[DFT-HSE06] tetragonal Mn2Fe5Ni (space group #99): net magnetization = 2.74 μB/atom